Simulation summary

wurtzite GaN [P63mc], Ca on Ga's site next to Mn on Ga's site, net spin 4 μB at charge -1 and 5 μB at charge -2 by hybrid DFT (HSE06) (remark: the pair isn't bound at some charges; such barriers missed their lab check, and real ones can be far lower) -> height of the crossing point above the initial-state minimum in the configuration coordinate diagram, electron capture at q = -1 0.00 eV, Marcus barrier for conduction-band electron capture by the -1 charge state 0.00 eV, E_b (Marcus), hole capture, q = -2 0.99 eV
gas-phase dissociative electron attachment e⁻ + Pt(MeCp)Me2(NH2) → Pt(MeCp)Me2⁻ + NH2 by B2GP-PLYP-D3(BJ)//ωB97X-D3(BJ) (remark: not checked against measurements) -> 0 K thermochemical limit for the reaction 0.56 eV
zircon (ZrSiO4), complex of an O vacancy defect and an interstitial H atom, charge +1, atom: O with 1 Si at 1.63 Å and 2 Zr at 2.04 to 2.29 Å, 4.2 Å from the defect by r²SCAN ΔSCF (remark: such values missed their lab check; the H fills the vacancy) -> O 1s XPS chemical shift relative to the defect-free host 0.59 eV, O 1s BE shift due to initial-state effects, relative to the perfect lattice 0.61 eV, final-state term of the O 1s CLS (referenced to the defect-free bulk) -0.02 eV
Si(111)-2×2 with adatoms, otherwise clean, reaction F* + H* → HF(g) (recombinative desorption) at an adatom and the nearest rest atom (Si-F and Si-H), 1.54 nm² cell by rev-vdW-DF2//r²SCAN+rVV10 (remark: r2SCAN+rVV10 missed its lab check on barriers) -> activation barrier 2.53 eV, energy barrier of the reverse surface reaction, from adsorbed products 0.23 eV, overall energy barrier including desorption (largest rise from any state to a later one) 2.67 eV
Pbcn-phase HfO2 with Ba substituting 6.25% of the cations, compensated by O vacancies at 3.12% of O sites, clamped to the polar phase's (111) plane at +2% biaxial strain, in its own lowest orientation, one quasi-random Hf30Ba2O62 cell by DFT (r2SCAN) (remark: not checked against measurements) -> energy referenced to the polar Pca21 film 31.0 meV per formula unit
the aqueous cleavage of the Si-N bond of Si(NH2)F2-N(SiH3)2 (a cluster model of silicon nitride) by F⁻ with NH4⁺, 3 further explicit waters, etchant at 1 mol/L, its parts already together, associative path by ωB97M-V/SMD//B3LYP-D4 (remark: this method missed its lab check) -> Gibbs energy change ΔG for forming the prereaction complex from the separated reactants at 25 °C 25.8 kJ mol⁻¹, Gibbs free energy of the first intermediate (adduct) relative to the separated reactants at 25 °C -12.0 kJ mol⁻¹, Gibbs free energy change from the isolated reactants to the second transition state (hydrogen transfer) at 25 °C 2.3 kJ mol⁻¹, G_rel of intermediate 2 (adduct, 25 °C, reference: reactants at infinite separation) -7.6 kJ mol⁻¹, third transition-state free energy at 25 °C for silicon–oxygen bond formation with hydrogen transfer, referenced to infinitely separated reactants 7.6 kJ mol⁻¹, Int3 adduct free energy vs. free reactants (25 °C) -46.9 kJ mol⁻¹
inward hopping of O at the Si termination of NbSi2(10-12), the most weakly bound atom of an adsorbed layer of 9.8 O atoms/nm² (10 per cell), with the others left on the surface, from its most stable site up to 2.15 Å deep to that 2.15 to 4.3 Å deep by RPBE on rescaled rev-vdW-DF2 geometries (remark: not checked against measurements; the layer reconstructs the surface, and other reconstructions may be lower; metastable, as a structure with another adatom moved lies lower; not the effective barrier, as the route passes a lower minimum that would trap the atom) -> energy of the saddle point relative to the starting site, without zero-point energy 3.14 eV
bare Si0.5Ge0.5(100), with buckled dimers (p(2×2)), O atom (bonded to O, and to Si of the surface) of intact adsorbed O3, coverage 0.82 per nm² by r²SCAN ΔSCF on r²SCAN+rVV10 geometries (remark: not checked against measurements; one random arrangement of the alloy; at best metastable, as a reacted form is lower; less sure, as electrons probably drifted into a level that the hole pulls down) -> O 1s binding energy shift relative to O bonded to O in gas-phase O3 -5.69 eV, ΔBE_final-state(O 1s) relative to O bonded to O in O3(g) -3.80 eV
the reaction Ti(CH3)2Cp2* → Ti(CH3)2(Cp)* + (Cp)* on Si-terminated C54-TiSi2(111) precovered with 13.2 H per nm², 1.82 nm² cell by RPBE//rev-vdW-DF2 (remark: the layer has a lower arrangement that the search missed; the surface itself rearranges; counts from the reactant's rearranged layer; the top may be too high, as its layer is in a higher form than the reactant's; the search may have missed a lower arrangement of the layer; may include a further rebuilding of the surface; a lower path may have been missed) -> E_TS relative to the gas-phase reactant 2.62 eV
nitrided SiO2 on the (11-20) face of 4H-SiC, N atom (bonded to 1 H at 1.03 Å and 3 Si at 1.84 to 1.87 Å; bonded to the added H; 1.1 Å into the 4H-SiC from the interface) at interstitial H (charge +1; 1.9 Å into the 4H-SiC from the interface) in a stack by r²SCAN ΔSCF on HSE06 geometries (remark: atoms' shifts narrowly missed their lab check; one small model of the interface) -> N 1s core-level shift relative to the same atom in the defect-free structure 2.39 eV
α-cristobalite SiO2(101) with a single-silanol density of 4.9 nm⁻², reaction O-AlMeCl* + N2H4 → O-AlCl(NHNH2)* + CH4 (co-reactant's ligand exchange; following O-H* + AlMe2Cl → O-AlMeCl* + CH4; the grafted Al is bonded to one O and one OH of the surface), 1.63 nm² cell by HSE06-D3(BJ)//r²SCAN+rVV10 -> calculated electronic gap of the thin slab model with its surface states prior to the reaction step 6.39 eV, ε_HOMO of the starting slab relative to the vacuum level -7.99 eV, E_LUMO − E_vac of the slab before reaction -1.60 eV, calculated band gap of the thin slab at the transition state (surface states included) 6.39 eV, calculated electronic gap of the thin slab model with its surface states following the reaction and release of any volatile product 5.43 eV, ε_HOMO of the product slab relative to the vacuum level after removal of any volatile product -7.09 eV
bilayer heterojunction with a GaS top layer and a polar CuGaP2Se6 bottom layer, √3×√3 on 1×1 cells, rotated by 30°, the polar layer strained to fit, the polar layer's dipole away from GaS, which lies on its side without the Cu by HSE06-D3(BJ) on r²SCAN+rVV10 geometries (remark: not checked against measurements) -> step in the planar-averaged electrostatic potential, upper vacuum minus lower -0.362 V
SnAu [P63/mmc, No. 194], (10-10) facet, NiAs-type structure, 18.9 Å slab, relaxed in the 1×1 cell, cut between atomic planes 1.26 Å apart, with Sn outermost on both sides, for the Sn atom 2.22 Å below the outermost atom by DFT (r2SCAN) -> atomic displacement along the outward surface normal from the bulk-truncated position 0.08 Å, magnitude of the lateral shift from the unrelaxed bulk position 0.00 Å, Bader charge 0.67 e, d_min(Sn-Au) 2.793 Å
hydroxylated α-Al2O3(0001), with 15.3 bridging OH per nm², band of the rock of CH2 bonded to C and Zn (one mode per cell) at the reacting site after the step O-SiMe3* + ZnEt2 → O-ZnEt* + SiMe3Et (earlier: SiMe3(NMe2) binds at O-H and loses NMe2 as HNMe2), 1.4 nm² cell by DFT (PBEsol) (remark: not checked against measurements; another conformer than in r2SCAN+rVV10; the product may have lower forms; rough, from few k-points) -> IR band intensity per simulation cell (sum over both field directions parallel to the surface) 49 km/mol
baddeleyite (ZrO2), complex of a Si substitutional on Zr and interstitial O, charge -2, at a 3-fold site of O, C1 symmetry, atom: the defect's O, with 3 Zr and 2 O as neighbours by DFT (r2SCAN) -> on-site force constant along the stiffest axis (all other atoms fixed) 19.3 eV/Å², on-site force constant along the intermediate principal axis (all other atoms fixed) 14.5 eV/Å², smallest eigenvalue of the on-site force-constant matrix with all other atoms held fixed 6.56 eV/Å²
reaction N2H4* → 2 NH2* on Ru(10-15) precovered with 1.8 PhEt per nm², 1.69 nm² cell, PhEt: ethylbenzene by RPBE//rev-vdW-DF2 (remark: the clean surface's cell may differ in width) -> coverage-induced shift of the transition-state energy from its clean-surface value, both relative to the gas phase 0.84 eV
GaAs, interstitial N atom, net spin 0 μB at charge +1 and 1 μB at charge 0, in a metastable form at charge +1 by HISS (remark: such values missed their lab check) -> reorganization energy in charge state +1, from the optimized geometry of charge state 0 0.12 eV, HR factor, q = +1, starting at the q = 0 geometry 4.9, effective phonon energy ħΩ in charge state +1, along the +1/0 configuration coordinate 23 meV, reorganization energy in charge state 0, from the optimized geometry of charge state +1 0.14 eV, HR factor, q = 0, starting at the q = +1 geometry 5.2, effective phonon energy ħΩ in charge state 0, along the +1/0 configuration coordinate 25 meV
cubic BN (F-43m) with O on 6.25% of the N sites (5.3×10²¹ cm⁻³), periodic array of neutral dopants, at the undoped r2SCAN lattice, no spin-orbit coupling by TASK on r²SCAN geometries (remark: not checked against measurements; the Fermi level is uncertain) -> E_F − E_CBM 0.846 eV
amorphous oxide of In and Ga in the atomic ratio 1:5, O atom (neighbours Ga at 1.86 Å (which has 5 O), In at 2.06 Å (6 O), In at 2.06 Å (3 O); 3.83 Å from the defect) at an O vacancy (charge +1; the missing O was bonded to 1 In and 2 Ga; nearest metals In at 2.1 Å, Ga at 2.2 Å, Ga at 2.4 Å, Ga at 2.8 Å and Ga at 2.8 Å) by DFT (r2SCAN) (remark: a learned potential made the glass; this form is never the stable one in HSE06) -> local s spin magnetization inside the PAW sphere 0.008 electrons, p component of the local spin magnetization in the PAW sphere 0.057 electrons
CO on an AlN(10-10) slab terminated by one NH2 per top Al atom and one H per top N atom, coverage 1.08 per nm², intact by r²SCAN+rVV10 -> E_def(surface) 0.01 eV, adsorbate deformation energy 0.00 eV, adsorbate-slab interaction energy, excluding deformation energies -0.18 eV, non-local dispersion part of the adsorption energy -0.10 eV, adsorption-induced change in zero-point energy 0.02 eV, top harmonic vibrational wavenumber of the adsorbate 2174 cm-1
the gas-phase ligand exchange Hf(N(CH3)2)3Cp + AlCl3 → Hf(N(CH3)2)3Cl + AlCpCl2 by PW6B95-D3(BJ)//ωB97X-D3(BJ) (remark: not checked against measurements) -> enthalpy change from reactants to products at 298 K 11.6 kJ mol⁻¹
ZrC [Fm-3m, No. 225], vacancy-mediated Mn diffusion, on Zr's site, paired with a vacancy of Zr by PBEsol on r²SCAN geometries -> m_Mn at the TS 1.44 μ_B
clean monoclinic HfO2(-111), reaction InMe3 → InMe2* + Me* (dissociative adsorption), 1.31 nm² cell by r²SCAN+rVV10 (remark: not checked against measurements) -> initial-state adsorption energy ΔE_ads (negative if energetically favourable) -1.59 eV, reaction energy relative to the separated reactants -1.40 eV
HCOOH* → COOH* + H* on Mo(110) precovered with 10.7 CO/nm², 1.12 nm² cell by rev-vdW-DF2 (remark: this method missed its lab check on clean surfaces' barriers; the barrier may be too high, as the path starts above the reactants' lowest state; any barrier to entering the layer is left out) -> E_TS relative to the gas-phase reactant 0.16 eV